r2SCAN gives an In atom (neighbours O at 2.03, 2.04, 2.08, 2.25 and 2.27 Å; nearest metal In at 3.14 Å; 2.27 Å from the defect) at an O vacancy (charge +2; the missing O was bonded to 4 In; nearest metals In at 2.3 Å, In at 2.3 Å, In at 2.5 Å, In at 2.7 Å and Ga at 3.8 Å) in amorphous In-Ga-O with In:Ga = 2:1 (remark: not checked against measurements; a learned potential made the glass; without the cell's charged background, about 0.2 eV higher per unit of positive charge; with the core hole its sign may differ) an initial-state In 1s binding-energy shift (relative to its element's mean in the defect-free film) of 0.33 eV and an initial-state In 1s binding-energy shift (relative to the same atom without the defect) of 0.68 eV. r2SCAN predicts that an In atom (bonded to 5 O; to 6 O without the defect; 2.17 Å from the defect) at an O vacancy (charge 0; the missing O was bonded to 4 In; nearest metals In at 1.8 Å, In at 2.1 Å, In at 2.2 Å, In at 2.8 Å and In at 3.5 Å) in amorphous In-Ga-Zn-O (In:Ga:Zn = 4:1:1) (remark: not checked against measurements; a learned potential made the glass; includes a lasting rearrangement of the glass; with the core hole its sign may differ) has an initial-state In 1s binding-energy shift (relative to its element's mean in the defect-free film) of 0.24 eV and an initial-state In 1s binding-energy shift (relative to the same atom without the defect) of 0.40 eV. r2SCAN gives an In atom (bonded to 5 O; 2.44 Å from the defect) at an O vacancy (charge +2; the missing O was bonded to 3 In; nearest metals In at 2.2 Å, In at 2.3 Å, In at 2.4 Å, Ga at 3.6 Å and Ga at 3.8 Å) in amorphous In-Ga-O with In:Ga = 3:1 (remark: not checked against measurements; a learned potential made the glass; includes a lasting rearrangement of the glass; without the cell's charged background, about 0.2 eV higher per unit of positive charge; with the core hole its sign may differ) an initial-state In 1s binding-energy shift (relative to its element's mean in the defect-free film) of 0.35 eV and an initial-state In 1s binding-energy shift (relative to the same atom without the defect) of 0.49 eV. r2SCAN gives an In atom (bonded to 6 O; 3.45 Å from the defect) at an O vacancy (charge +2; the missing O was bonded to 1 In, 1 Ga and 2 Zn; nearest metals Ga at 2.3 Å, Zn at 2.3 Å, Zn at 2.5 Å, In at 2.6 Å and Zn at 3.1 Å) in amorphous In-Ga-Zn-O (In:Ga:Zn = 3:2:1) (remark: not checked against measurements; a learned potential made the glass; without the cell's charged background, about 0.2 eV higher per unit of positive charge; with the core hole its sign may differ) an initial-state In 1s binding-energy shift (relative to its element's mean in the defect-free film) of 0.38 eV and an initial-state In 1s binding-energy shift (relative to the same atom without the defect) of 0.16 eV. r2SCAN gives an In atom (bonded to 5 O and 1 H; to 5 O without the defect; 2.08 Å from the defect) at an O vacancy holding one H (charge -1; as H on metal; the missing O was bonded to 3 In and 1 Zn; nearest metals In at 2.0 Å, In at 2.0 Å, Zn at 2.3 Å, In at 2.7 Å and Zn at 3.2 Å) in amorphous In-Ga-Zn oxide (In:Ga:Zn = 4:2:3) (remark: not checked against measurements; a learned potential made the glass; it may ionize in a larger cell; metals trap two of the electrons, and in HSE06 such forms are almost never as stable as charge +1; without the cell's charged background, about 0.2 eV higher per unit of positive charge; with the core hole its sign may differ) an initial-state In 1s binding-energy shift (relative to its element's mean in the defect-free film) of -0.42 eV and an initial-state In 1s binding-energy shift (relative to the same atom without the defect) of -0.20 eV. r2SCAN predicts that an In atom (neighbours O at 2.09, 2.12, 2.22 and 2.31 Å; H at 1.75 Å; nearest metal In at 3.13 Å; 1.75 Å from the defect) at an O vacancy holding two H (charge +2; as one H on metal and a hydroxyl; the missing O was bonded to 3 In and 1 Zn; nearest metals Zn at 1.7 Å, In at 2.0 Å, In at 2.6 Å, In at 3.0 Å and In at 3.6 Å) in amorphous In-Zn-O with In:Zn = 1:3 (remark: not checked against measurements; a learned potential made the glass; without the cell's charged background, about 0.2 eV higher per unit of positive charge; with the core hole its sign may differ) has an initial-state In 1s binding-energy shift (relative to its element's mean in the defect-free film) of 0.19 eV and an initial-state In 1s binding-energy shift (relative to the same atom without the defect) of 0.21 eV. r2SCAN gives an In atom (bonded to 6 O; 3.97 Å from the defect) at an O vacancy holding two H (charge 0; as two H on metals; the missing O was bonded to 2 In and 1 Ga; nearest metals Ga at 1.8 Å, In at 2.1 Å, In at 2.5 Å, Ga at 3.0 Å and Zn at 3.0 Å) in amorphous In-Ga-Zn-O (In:Ga:Zn = 2:3:1) (remark: not checked against measurements; a learned potential made the glass; with the core hole its sign may differ) an initial-state In 1s binding-energy shift (relative to its element's mean in the defect-free film) of -0.20 eV and an initial-state In 1s binding-energy shift (relative to the same atom without the defect) of -0.03 eV. r2SCAN gives an In atom (bonded to 5 O and 1 H; to 5 O without the defect; 1.88 Å from the defect) at an O vacancy with one H 2.3 Å away (charge -1; as H on metal; the missing O was bonded to 1 Ga and 3 Zn; the metals nearest to the vacant site are Ga at 1.5 Å, Zn at 1.7 Å, Zn at 1.7 Å, Zn at 2.6 Å and In at 3.4 Å) in amorphous In-Ga-Zn oxide (In:Ga:Zn = 1:3:6) (remark: not checked against measurements; a learned potential made the glass; metals trap two of the electrons, and in HSE06 such forms are almost never as stable as charge +1; without the cell's charged background, about 0.2 eV higher per unit of positive charge; with the core hole its sign may differ) an initial-state In 1s binding-energy shift (relative to its element's mean in the defect-free film) of -0.56 eV and an initial-state In 1s binding-energy shift (relative to the same atom without the defect) of -0.52 eV. r2SCAN gives an In atom (bonded to 6 O; 3.84 Å from the defect) at an O vacancy (charge +2; the missing O was bonded to 3 In and 1 Zn; nearest metals In at 2.0 Å, Zn at 2.4 Å, In at 2.5 Å, In at 2.6 Å and Zn at 3.2 Å) in amorphous In-Zn oxide (In:Zn = 2:1) (remark: not checked against measurements; a learned potential made the glass; without the cell's charged background, about 0.2 eV higher per unit of positive charge; with the core hole its sign may differ) an initial-state In 1s binding-energy shift (relative to its element's mean in the defect-free film) of -0.20 eV and an initial-state In 1s binding-energy shift (relative to the same atom without the defect) of -0.15 eV. r2SCAN predicts that an In atom (neighbours O at 2.07, 2.14, 2.16 and 2.20 Å; H at 1.80 Å; nearest metal Ga at 3.03 Å; 1.8 Å from the defect) at an O vacancy holding two H (charge 0; as two H on metals; the missing O was bonded to 3 In; nearest metals In at 1.9 Å, In at 2.1 Å, In at 2.3 Å, In at 3.1 Å and Ga at 3.4 Å) in amorphous In-Ga-Zn-O (In:Ga:Zn = 2:1:1) (remark: not checked against measurements; a learned potential made the glass; with the core hole its sign may differ) has an initial-state In 1s binding-energy shift (relative to its element's mean in the defect-free film) of 0.42 eV and an initial-state In 1s binding-energy shift (relative to the same atom without the defect) of 0.38 eV. r2SCAN gives an In atom (bonded to 6 O; to 5 O without the defect; 3.76 Å from the defect) at an O vacancy (charge 0; the missing O was bonded to 4 In; nearest metals In at 1.4 Å, In at 2.1 Å, In at 2.2 Å, In at 2.5 Å and In at 3.8 Å) in amorphous In-Ga-Zn-O (In:Ga:Zn = 10:1:1) (remark: not checked against measurements; a learned potential made the glass; it may ionize in a larger cell; with the core hole its sign may differ) an initial-state In 1s binding-energy shift (relative to its element's mean in the defect-free film) of 0.27 eV and an initial-state In 1s binding-energy shift (relative to the same atom without the defect) of -0.09 eV. r2SCAN predicts that an In atom (bonded to 5 O; 3.52 Å from the defect) at interstitial H (charge -1; as a hydroxyl; nearest metals Ga at 2.5 Å, In at 2.6 Å, In at 2.6 Å, Ga at 2.6 Å and In at 3.1 Å) in amorphous In-Ga-Zn oxide (In:Ga:Zn = 3:1:1) (remark: not checked against measurements; a learned potential made the glass; metals trap two of the electrons, and in HSE06 such forms are almost never as stable as charge +1; without the cell's charged background, about 0.2 eV higher per unit of positive charge; with the core hole its sign may differ) has an initial-state In 1s binding-energy shift (relative to its element's mean in the defect-free film) of 0.30 eV and an initial-state In 1s binding-energy shift (relative to the same atom without the defect) of 0.56 eV. r2SCAN gives an In atom (bonded to 4 O and 1 H; to 5 O without the defect; 2.17 Å from the defect) at an O vacancy holding two H (charge +2; as one H on metal and a hydroxyl; the missing O was bonded to 2 In and 1 Ga; nearest metals Ga at 1.8 Å, In at 2.3 Å, In at 2.4 Å, Zn at 3.4 Å and Zn at 3.7 Å) in amorphous In-Ga-Zn oxide (In:Ga:Zn = 5:1:6) (remark: not checked against measurements; a learned potential made the glass; without the cell's charged background, about 0.2 eV higher per unit of positive charge; with the core hole its sign may differ) an initial-state In 1s binding-energy shift (relative to its element's mean in the defect-free film) of 0.70 eV and an initial-state In 1s binding-energy shift (relative to the same atom without the defect) of 0.36 eV. r2SCAN predicts that an In atom (bonded to 4 O; to 5 O without the defect; 2.35 Å from the defect) at an O vacancy (charge +2; the missing O was bonded to 3 In and 1 Zn; nearest metals In at 2.3 Å, In at 2.4 Å, In at 2.7 Å, Zn at 2.8 Å and Zn at 3.2 Å) in amorphous In-Zn oxide (In:Zn = 1:5) (remark: not checked against measurements; a learned potential made the glass; without the cell's charged background, about 0.2 eV higher per unit of positive charge; with the core hole its sign may differ) has an initial-state In 1s binding-energy shift (relative to its element's mean in the defect-free film) of 0.47 eV and an initial-state In 1s binding-energy shift (relative to the same atom without the defect) of 0.38 eV. r2SCAN predicts that an In atom (bonded to 6 O; to 5 O without the defect; 3.85 Å from the defect) at an O vacancy with one H 4.0 Å away (charge -1; as H on metal; the missing O was bonded to 2 In and 2 Zn; the metals nearest to the vacant site are In at 1.3 Å, In at 1.7 Å, In at 2.8 Å, Zn at 3.8 Å and Ga at 3.8 Å) in amorphous In-Ga-Zn oxide (In:Ga:Zn = 3:1:2) (remark: not checked against measurements; a learned potential made the glass; metals trap two of the electrons, and in HSE06 such forms are almost never as stable as charge +1; without the cell's charged background, about 0.2 eV higher per unit of positive charge; with the core hole its sign may differ) has an initial-state In 1s binding-energy shift (relative to its element's mean in the defect-free film) of -0.11 eV and an initial-state In 1s binding-energy shift (relative to the same atom without the defect) of 0.04 eV. r2SCAN predicts that an In atom (bonded to 6 O; 3.75 Å from the defect) at an O vacancy with one H 2.7 Å away (charge -1; as H on metal; the missing O was bonded to 2 In and 1 Zn; the metals nearest to the vacant site are Zn at 1.7 Å, In at 1.7 Å, In at 2.3 Å, Zn at 3.2 Å and In at 3.3 Å) in low-density a-InGaZnO₄ (ρ = 5.53 g/cm³) (remark: not checked against measurements; a learned potential made the glass; metals trap two of the electrons, and in HSE06 such forms are almost never as stable as charge +1; without the cell's charged background, about 0.2 eV higher per unit of positive charge; with the core hole its sign may differ) has an initial-state In 1s binding-energy shift (relative to its element's mean in the defect-free film) of 0.41 eV and an initial-state In 1s binding-energy shift (relative to the same atom without the defect) of -0.03 eV.